DFT results

Within PBEsol, an Au monomer on Zr(0001) is found to have a distance to the closest Zr atom at the energetically most favorable site of 2.74 angstrom, a height above the topmost atom of the clean surface at the most stable adsorption site of 1.96 angstrom, an absolute value of the Hirshfeld-projected spin moment on the adatom, most stable site of 0.00 μ_B and an E_hcp − E_fcc of 0.113 eV.